Computed values

zinc hafnium molybdenum oxide ZnHfMoO<sub>6</sub> (space group Pbcn, orthorhombic) by r2SCAN => formation energy -2.56 eV/atom
Co<sub>6</sub>Mn<sub>3</sub>Ge<sub>2</sub>P (space group Immm, orthorhombic) by r2SCAN => formation energy -0.31 eV/atom